Computed values

PBE+D3(BJ) predicts that Hf4S4TeSe3 (Cm) has an energy of mixing from HfSSe and HfSTe in the P21/m structure of 4.629 meV/atom.

DFT (PBEsol) gives a (10-10) slab of ZrNiAl (P-62m) (5.9 Å thick) a calculated band gap of 0.00 eV.